Calculated properties

DFT-r2SCAN run on T2-Mo5B2Si finished: density of electronic states g(E) within roughly 0.4 eV on either side of the Fermi level = 0.580 states/eV per atom
DFT-PBE run on ordered Ni2Si0.25Ge0.75 (No. 187), 12 GPa finished: density of electronic states g(E) within roughly 0.4 eV on either side of the Fermi level = 0.523 states/eV per atom
DFT-r2SCAN run on HfMoO4 (P21) finished: density of electronic states g(E) within roughly 0.4 eV on either side of the Fermi level = 0.368 states/eV per atom
DFT-PBE run on Ti-Ta-Nb-Co compound TiTaNbCo9 (No. 99), ε_biax = -2% in the (001) plane finished: density of electronic states g(E) within roughly 0.4 eV on either side of the Fermi level = 1.165 states/eV per atom, E_strain = 11.65 meV per atom, average of the two in-plane principal stresses (tension taken as positive) = -7.832 GPa
DFT-PBE run on sodium iron nickel oxide Na3Fe3NiO8 (No. 166) (remark: doubtful) finished: density of electronic states g(E) within roughly 0.4 eV on either side of the Fermi level = 0.527 states/eV per atom, spin polarisation near the Fermi level = -97.21 %, largest on-site spin moment = 1.206 μ_B
rev-vdW-DF2 run on niobium molybdenum nitride Nb7MoN8 (No. 25) finished: density of electronic states g(E) within roughly 0.4 eV on either side of the Fermi level = 0.217 states/eV per atom
DFT-PBEsol run on hafnium titanium molybdenum nitride Hf3Ti2MoN6 (No. 6), ε_biax = -0.8% in the (010) plane finished: density of electronic states g(E) within roughly 0.4 eV on either side of the Fermi level = 0.371 states/eV per atom, E_strain = 2.410 meV per atom, average of the two in-plane principal stresses (tension taken as positive) = -4.515 GPa
r2SCAN+rVV10 run on ordered WGe0.5Si1.5 (No. 6), +3% [001] uniaxial strain finished: density of electronic states g(E) within roughly 0.4 eV on either side of the Fermi level = 0.130 states/eV per atom
DFT-PBE run on TaNbW2Se8 (P-6m2), -1.5% uniaxial strain along [11-20] finished: density of electronic states g(E) within roughly 0.4 eV on either side of the Fermi level = 0.372 states/eV per atom
GFN1-xTB (tight binding) run on tungsten zirconium selenide W3ZrSe8 (No. 25), +1% [001] uniaxial strain finished: density of electronic states g(E) within roughly 0.4 eV on either side of the Fermi level = 0.314 states/eV per atom, E_strain = 0.692 meV per atom, σ_uniaxial (tensile > 0) = 1.159 GPa
DFT-PBEsol run on TaCo4Al (P-3m1), spins ferromagnetic finished: density of electronic states g(E) within roughly 0.4 eV on either side of the Fermi level = 1.211 states/eV per atom, spin polarisation near the Fermi level = -14.28 %, largest on-site spin moment = 0.910 μ_B
DFT-PBE run on Cr3P (I-42m), -3% biaxial strain in the (110) plane, other dimensions held finished: density of electronic states g(E) within roughly 0.4 eV on either side of the Fermi level = 0.951 states/eV per atom, average of the two in-plane principal stresses (tension taken as positive) = -20.71 GPa
DFT-PBE run on manganese telluride MnTe (No. 63), +2.4% [010] uniaxial strain finished: density of electronic states g(E) within roughly 0.4 eV on either side of the Fermi level = 0.533 states/eV per atom, largest on-site spin moment = 4.151 μ_B [experiment: unstrained MnTe (NiAs type, P63/mmc): ordered moment = 5 μB (for Mn)]
DFT-PBE run on HfPt3SSe7 (Pm) finished: density of electronic states g(E) within roughly 0.4 eV on either side of the Fermi level = 0.177 states/eV per atom
DFT-PBEsol run on TaNb2N3 (C2/m) finished: density of electronic states g(E) within roughly 0.4 eV on either side of the Fermi level = 0.412 states/eV per atom
DFT (LDA) run on ordered W0.25Mo0.75Se0.25Te1.75 (No. 6) finished: density of electronic states g(E) within roughly 0.4 eV on either side of the Fermi level = 0.336 states/eV per atom
PBE+D3(BJ) run on ordered PtS0.2SeTe0.8 (No. 156), ε_biax = -2% in the (0001) plane finished: density of electronic states g(E) within roughly 0.4 eV on either side of the Fermi level = 0.333 states/eV per atom, E_strain = 8.832 meV per atom, average of the two in-plane principal stresses (tension taken as positive) = -3.363 GPa
DFT-r2SCAN run on Be3Ti (R-3m), +0.8% uniaxial strain along [11-20] finished: density of electronic states g(E) within roughly 0.4 eV on either side of the Fermi level = 0.334 states/eV per atom, spin polarisation near the Fermi level = 0.56 %, largest on-site spin moment = 0.753 μ_B
WC run on TiWAl2Co2 (Imm2) finished: density of electronic states g(E) within roughly 0.4 eV on either side of the Fermi level = 1.175 states/eV per atom
vdW-DF-cx run on Zr3W3Al2C4 (P3m1) finished: density of electronic states g(E) within roughly 0.4 eV on either side of the Fermi level = 0.426 states/eV per atom
DFT-PBE run on tin cadmium zinc oxide SnCd2Zn3O6 (No. 156) finished: density of electronic states g(E) within roughly 0.4 eV on either side of the Fermi level = 0.076 states/eV per atom
PW91 run on niobium molybdenum selenide NbMo3Se8 (No. 25), -3% [001] uniaxial strain finished: density of electronic states g(E) within roughly 0.4 eV on either side of the Fermi level = 0.281 states/eV per atom
AM05 run on iron gallium carbide Fe3GaC (No. 221), treated as non-magnetic finished: density of electronic states g(E) within roughly 0.4 eV on either side of the Fermi level = 1.339 states/eV per atom
DFT-r2SCAN run on Ta8CN7 (Pm), -1.5% uniaxial strain along [100] finished: density of electronic states g(E) within roughly 0.4 eV on either side of the Fermi level = 0.235 states/eV per atom, E_strain = 2.600 meV per atom, σ_uniaxial (tensile > 0) = -4.097 GPa
DFT-PBE run on ZrPd6Ge3Si3 (No. 187) finished: density of electronic states g(E) within roughly 0.4 eV on either side of the Fermi level = 0.512 states/eV per atom
DFT-r2SCAN run on lanthanum zinc silicide LaZn3Si2 (No. 191), initial space group P63/m finished: density of electronic states g(E) within roughly 0.4 eV on either side of the Fermi level = 0.435 states/eV per atom, ΔE relative to P6/mmm = 4.93 meV per atom
DFT-PBEsol run on niobium tungsten carbide Nb3W3C5 (No. 8), ε_biax = +0.8% in the (001) plane finished: density of electronic states g(E) within roughly 0.4 eV on either side of the Fermi level = 0.406 states/eV per atom
optB88-vdW run on tungsten zirconium telluride WZr3Te8 (No. 44), lattice parameters set to WMo3Te8 values finished: density of electronic states g(E) within roughly 0.4 eV on either side of the Fermi level = 0.764 states/eV per atom
DFT (LDA) run on ordered Cd0.5Zn0.5SnSb2 (No. 39) finished: density of electronic states g(E) within roughly 0.4 eV on either side of the Fermi level = 0.152 states/eV per atom
DFT-PBE run on titanium tungsten aluminum carbide TiW3Al2C2 (No. 156) finished: density of electronic states g(E) within roughly 0.4 eV on either side of the Fermi level = 0.451 states/eV per atom
DFT (LDA) run on Cu-Al compound CuAl5 (No. 167) (remark: doubtful) finished: density of electronic states g(E) within roughly 0.4 eV on either side of the Fermi level = 0.437 states/eV per atom
GFN1-xTB (tight binding) run on titanium platinum selenide Ti2Pt3Se10 (No. 164) finished: density of electronic states g(E) within roughly 0.4 eV on either side of the Fermi level = 0.830 states/eV per atom